DFT results

According to DFT (PBEsol), a neutral Pd vacancy in Y3RhPd2InSn2 (Cm) (27-atom cell, from the pure elements) has a defect formation energy of 2.2 eV.
At the MS0 level, the V(Sr)^{0} defect in SnPt3Sr2 (R-3m) (24-atom host supercell, chemical potentials taken from the elemental phases) (remark: doubtful: it includes the strain energy of another functional's geometry) shows a defect formation energy of 1.7 eV.